compound  symmetry  functional  remark  formation energy referenced to the P4/mmm phases of Co2NiGa3 and Co2PtGa3 [meV atom⁻¹]
Ga6PtNiCo4  I4/mmm, #139  WC  doubtful: it includes the strain energy of another functional's geometry  -0.887